Simulation summary

HSE06//r2SCAN+rVV10 gives the clean AlN(10-10) surface after uptake of 4.3 F atoms/nm² (0.93 nm² surface cell) (remark: a rebuilt layer, which a real surface needn't reach) a modification-induced vacuum level shift, measured against the potential deep inside the slab of 1.90 eV.
r2SCAN predicts that F on O's site in amorphous Ga-Zn oxide (Ga:Zn = 2:1) (at an O site originally bonded to Ga at 1.84 Å, Ga at 1.86 Å, Ga at 1.89 Å, Fermi level at the conduction band minimum, against ½F2 and ½O2) (remark: a learned potential made the glass; not checked against measurements; one site in one model; includes a lasting rearrangement of the glass) has an E_form, charge state -1 of 1.52 eV.
DD-PBE0 on HSE06 geometries predicts that the Cu_Zn–N_O complex in zinc oxide (charge 0, spin 1, about C1 symmetry, nucleus: Cu with 1 N at 1.82 Å and 3 O at 1.98 to 2.02 Å, part of the defect and with the most spin) (remark: transition-metal guests' couplings missed their lab check; much of the isotropic part may be the PAW potential's error; the orbital term is left out, and may be large) has a ⁶³Cu isotropic hyperfine constant of -93.6 MHz.
PBEsol on r2SCAN+rVV10 geometries gives CaTiO3 (perovskite, 8 f.u. cell, 1 Hf in place of Ti) (stress-free, space group P1, pseudocubic axes a ≤ b ≤ c) (remark: not checked against measurements) a ⟨Z*aa⟩ of Hf of 6.28 e, an avg. Hf Born effective charge (BEC, bb component) of 6.28 e, an average Born effective charge of Hf along the c axis of 6.40 e, a ⟨Z*aa⟩ of O of -3.02 e, an avg. O Born effective charge (BEC, bb component) of -3.02 e and an average Born effective charge of O along the c axis of -3.00 e.
HSE06 gives a C_O center in baddeleyite (zirconia) (charge +1, spin 1/2, on the O site with 3 Zr at a mean 2.09 Å, about C1 symmetry, nucleus: Zr with 6 O at 2.05 to 2.30 Å and 1 C at 2.50 Å, 2.5 Å from the atom with the most spin) (remark: this charge is never the stable one; the isotropic part lacks core polarization) a Zr-91 spin-dipolar hyperfine constant A_dip (A∥ = A_iso + 2A_dip) of -9.55 MHz.
PBEsol predicts that the band of the O-H stretch of OH bonded to Ge (4 modes per cell) at the reacting site before the step O-H* + SiMe3(NMe2) → O-SiMe3* + HNMe2 on Ge(100)-(2×1), with one OH and one H on each dimer, and every OH on the same side of the row (1.3 nm² cell) (remark: not checked against measurements; rough, from few k-points) has an infrared intensity per cell, sum of the two in-plane polarizations of 170 km/mol.
optB88-vdW//rev-vdW-DF2 predicts that the reaction MoO(HCl)(NH)Cl2* → MoO(NH)Cl2* + HCl* on Mo/N-terminated β-Mo2N(001) (remark: this method puts whole depositions too far uphill) has a ΔE_rxn (species adsorbed separately) of -0.08 eV.
r2SCAN gives Os on Al's site in α-Al2O3 in R-3c (net spin 1 μB at charge -4 and 2 μB at charge -5, in a metastable form at charge -4) (remark: one charge is never the lowest (negative U); the same atoms are lower as another defect; an unsure charge correction) a ΔQ (-4/-5) of 4.02 amu^½ Å and a max. atomic displacement, -4/-5 of 0.25 Å.
r2SCAN + T-matrix and Boltzmann transport predicts that a Sb_B center in cubic boron nitride (q = +1, 1 unpaired spin, defect density 1e20 cm⁻³, without phonon-carrier scattering) (remark: this method missed its lab check on dopants that give free carriers; leaves out scattering by the defect's spin or reorientation) has an average defect scattering rate of 3 THz phonons from mass contrast alone of 2.8 ns⁻¹, an average defect scattering rate of 4 THz phonons from mass contrast alone of 15 ns⁻¹, an average defect scattering rate of 6 THz phonons from mass contrast alone of 660 ns⁻¹, an average defect scattering rate of 8 THz phonons from mass contrast alone of 250 ns⁻¹, an average defect scattering rate of 12 THz phonons from mass contrast alone of 66 ns⁻¹ and an average defect scattering rate of 16 THz phonons from mass contrast alone of 57 ns⁻¹.
optB88-vdW on rev-vdW-DF2 geometries gives an ordered monolayer of the carboxylic acid C9H18O2 (R-COOH → RCOO* + ½ H2, R = octyl) on clean cobalt (0001) surface (5.44 molecules per square nanometre, with 2 in the computational cell) (remark: not checked against measurements; uncertain by about 0.2 μB) a Δμ_spin of the ferromagnetic slab (coated − uncoated) of -0.1 μB per molecule.
rev-vdW-DF2 gives the band of the antisymmetric Hf-O stretch of O bonded to C and two Hf (mixed with the skeletal bend at Hf bonded to seven O; one mode per cell) at the reacting site after the step O-H* + Hf(OMe)4 → O-Hf(OMe)3* + MeOH on OH-covered monoclinic HfO2(-111) (2.3 terminal OH nm⁻², 2.3 bridging OH nm⁻²) (cell area 1.3 nm²) (remark: such values missed their lab check in r2SCAN+rVV10; the product may have lower forms; less sure, as it couples to atoms that were held) a vibrational frequency in the harmonic approximation of 467 1/cm.
r2SCAN gives SnO2 (P42/mnm) with Ge on 3.12% of the Sn sites (8.6×10²⁰ cm⁻³) (periodic array of neutral dopants, at the undoped r2SCAN lattice, no spin-orbit coupling) (remark: not checked against measurements) a calculated host Eg without dopants of 1.787 eV and a calculated occupied–unoccupied gap of the doped cell on the sampled k-grid of 1.683 eV.
PBEsol on HSE06 geometries gives a C_O center in HZO in Pc (polar orthorhombic phase, Hf and Zr in alternate (001) planes, charge +1, spin 1/2, on the O site with 2 Hf and 2 Zr at a mean 2.19 Å, about C1 symmetry, nucleus: Zr with 7 O at 2.04 to 2.27 Å, 4.52 Å from the atom with the most spin) (remark: this charge is never the stable one; the isotropic part is numerically unsure by about 3 MHz; the isotropic part lacks core polarization) a ⁹¹Zr isotropic hyperfine coupling constant of -8.22 MHz.
RPBE//rev-vdW-DF2 gives surface-bound CH3NH on aluminum-terminated θ-CuAl2(001) (remark: the same calculation in rev-vdW-DF2 missed its lab check) an E_f [CH4(g)/NH3(g)/H2(g) reference] of 0.41 eV.
r2SCAN gives an O atom (bonded to 3 In; to 3 In and 1 Zn without the defect; 2.77 Å from the defect) at an O vacancy holding one H (charge +1; as H on metal; the missing O was bonded to 1 In and 3 Zn; nearest metals Zn at 1.6 Å, Zn at 2.3 Å, In at 2.3 Å, Zn at 2.9 Å and Zn at 3.6 Å) in amorphous InZnO_x (In/Zn = 1/2) (remark: not checked against measurements; a learned potential made the glass; includes a lasting rearrangement of the glass; without the cell's charged background, about 0.2 eV higher per unit of positive charge; with the core hole its sign may differ) an initial-state O 1s core-level binding energy shift relative to the O average in the defect-free film of -0.03 eV and an initial-state O 1s core-level binding energy shift relative to the same atom in the defect-free structure of -0.14 eV.
CCSD(T)//ωB97X-D3(BJ) gives the gas-phase dissociative electron attachment e⁻ + Si5H12 → Si(SiH3)3⁻ + SiH3 (remark: not checked against measurements) an Eth (thermochemical, 0 K) of 0.67 eV.